Computed values

crystal; space group; theory; N_v*K* (holes, G_0W_0); m_h* (G0W0, lightest direction) [m_0]; G₀W₀ quasiparticle hole mass in the direction of largest mass [m_0]; assured G₀W₀ valence-band complexity factor; assured m*_DOS,h (G₀W₀) [m_0]
wurtzite indium arsenide; -; G0W0@r2SCAN; 0.7; 0.42; 0.76; 0.7; 0.40
BeAl2SiN4; I-42m, tetragonal; G0W0@r2SCAN; 13.4; 1.21; 1.22; 8.0; 4.90
anti-K2NiF4-type Ca4Bi2O; -; G0W0@r2SCAN; 1.4; 0.27; 0.41; 1.4; 0.39
ordered Cd0.8Zn0.2Te; R3m, rhombohedral; G0W0@r2SCAN; 1.0; 0.39; 1.33; 1.0; 0.51
Ca4BiBr5; C2/m, monoclinic; G0W0@r2SCAN; 3.1; 0.23; 6.34; 3.1; 1.33
CaZn2N2; P-3m1, trigonal; G0W0@r2SCAN; 2.4; 0.68; 1.31; 2.4; 1.46
InAlN2; Pna21; G0W0@r2SCAN; 1.4; 1.44; 2.99; 1.4; 2.61